Formula & Symmetry & Theory & Remark & Computed energy band gap [eV] \\
\hline
orthorhombic CuC$_4$N$_3$ & Ima2, #46 & HSE06+D3 & - & 4.2 \\
orthorhombic W$_2$RuNi & Pmm2, #25 & PBEsol+DMFT & - & 0.0 \\
CaAuF5 & P-1 & vdW-DF-cx & - & 2.4 \\
InAlWO6 & P-31c, No. 163 & LC-ωPBE & doubtful: the run may have ended in a false, metastable or unconverged electronic or spin state & 9.7 \\